First-principles data

A freestanding sheet of As2Si3O9 (P6_3/m) (1-layer) was studied in LDA, where its electron affinity equals 1.47 eV.